Computed values

Compound, Symmetry, System, Functional, Remark, Result
bare Pt(111) slab, -, "tetrakis(dimethylamido)hafnium adsorbed on a full inhibitor layer of 3-hexyne (bound by hexyne → C6H9* + ½ H2; 3.0 per nm²), supercell area 1.67 nm², p_gas = 10 Pa", transition-state theory on rev-vdW-DF2//r2SCAN+rVV10, not checked against measurements; with estimated vibrations, "lg θeq for molecular adsorption at 250 °C, with no reactions considered -9.8"
SrZn2, "Imma, #74", "geometry optimized at the r²SCAN level, axis convention a < c < b", r2SCAN + SOC + Boltzmann transport with a constant mean free path, the same calculation in r2SCAN missed its lab check; a component's sign depends on the scattering that is assumed, "ordinary RH at 295 K (H ∥ a, low-field limit, negative if electron-like) -2.29 ×10⁻¹⁰ m³/C; ordinary low-field Hall coefficient RH for B ∥ b at 295 K (negative for electrons) -0.497 ×10⁻¹⁰ m³/C; initial slope dρ_H/dB of the ordinary Hall resistivity at 295 K for B ∥ c (negative if electron-like) 2.52 ×10⁻¹⁰ m³/C; directional mean of the ordinary Hall coefficient for ωcτ ≪ 1 at 295 K (RH < 0 for electrons) -0.089 ×10⁻¹⁰ m³/C"
Ga in place of one Ru atom in the top plane of the stepped Ru(10-15) surface, -, -, rev-vdW-DF2, this method missed its lab check on pure metals, "substitutional impurity formation energy (μ_Ga set by gaseous GaH3 minus 3/2 H2, μ_Ru by bulk solid Ru) -3.42 eV; E_segr from a like site at 3.9 Å depth to this site (negative if exothermic) -1.86 eV"
gas-phase dissociation InMe2(OMe)⁺ → InMe(OMe)⁺ + CH3, -, -, ωB97M-V//ωB97X-D3(BJ), not checked against measurements, energy change on dissociation at 0 K 1.01 eV
free pair of neutral fluorine and tellurium atoms, -, "lowest state found, impact parameter b = 0, vs. Ecm", scalar-relativistic PBE0, not checked against measurements, distance of closest approach at 1000 eV 0.4869 angstrom; distance of closest approach at 3000 eV 0.3193 angstrom
Mo_4/β-Si3N4(0001) (bare surface), -, before reaction with the surface, HSE06+D3(BJ)//r2SCAN+rVV10, "the same calculation in r2SCAN+rVV10 missed its lab check; an atom lies within the surface; the surface is metastable, as it has a lower form; the flat form isn't level", energy of the heaped or upright form less the flat-lying form -0.10 eV
the reaction CH3CHCH* → CH3CCH* + H* on Mo(111), -, -, rev-vdW-DF2, this method missed its lab check, forward activation barrier from the adsorbed reactant 0.38 eV
otherwise adsorbate-free InP(001) in the 2×4 mixed-dimer structure, -, "reaction AsH3(g) + CH3* → AsH2* + CH4(g) (exchange with a surface group; the molecule's H atom bonds to the surface group's C atom, and the rest of the molecule stays on the surface) at a surface In atom, neighbouring P site occupied by H, cell area 2.77 nm²", r2SCAN+rVV10, not checked against measurements, "energy barrier measured from the adsorbed state 1.23 eV; saddle-point energy relative to the separated reactants 0.95 eV; Ea,rev (from adsorbed products) 2.16 eV; overall energy barrier including desorption (largest rise from any state to a later one) 1.23 eV"
*SiH2I2 → *SiH2I + *I on NbSi2(10-12) (Si-terminated), -, -, optB88-vdW//rev-vdW-DF2, the same calculation in rev-vdW-DF2 missed its lab check; it probably has a faster way to split, "apparent activation barrier, referenced to the gas-phase reactant -1.48 eV"
stack of monoclinic HfO2(010) between W(110) electrodes with 5.6 more O per nm², -, -, HSE, one small model of the interface, electrons gained by the electrode per interface area (QTAIM/Bader) -7.38 per nm²
Cl-passivated Si(001)-(2×1) with rebonded SB step edges, -, "reaction Si2H6(g) + Cl* → SiH3* + SiH3Cl(g) (exchange with a surface group; the two bonds swap partners) at a surface Si atom that is rebonded to a step, 4.73 nm² surface cell", transition-state theory on HSE06-D3(BJ)//r2SCAN+rVV10 with a CCSD(T) cluster correction, not checked against measurements, "log rate (base 10, s⁻¹ per free site) with the gas at 1 Torr as the initial state, at 400 °C -14.5; log rate (base 10, s⁻¹ per free site) with the gas at 1 Torr as the initial state, at 600 °C -10.8; log rate (base 10, s⁻¹ per free site) with the gas at 1 Torr as the initial state, at 800 °C -8.3; log rate (base 10, s⁻¹ per free site) with the gas at 1 Torr as the initial state, at 1000 °C -6.7; base-10 logarithm of the rate constant (s⁻¹) at 400 °C, with the adsorbed state as the initial state -6.6; base-10 logarithm of the rate constant (s⁻¹) at 600 °C, with the adsorbed state as the initial state -2.4"
amorphous Al2O3 with 7.2 OH per nm², -, "reaction Mo(CO)6 → Mo(CO)5* + CO at a full inhibitor layer of aniline (bound by aniline + OH* → C6H6N* + H2O; 4.5 per nm²), 1.11 nm² cell, gas at 10 Pa", transition-state theory on r2SCAN+rVV10, "not checked against measurements; from a constrained structure, not a true saddle; one patch of a glass that a learned potential made; the final products' energy is unknown; the slab has a lower form; with estimated vibrations", "log10(net TOF / s⁻¹) at 150 °C, without competing reactions -87.4; log10(net TOF / s⁻¹) at 250 °C, without competing reactions -70.8; log10(net TOF / s⁻¹) at 350 °C, without competing reactions -59.4"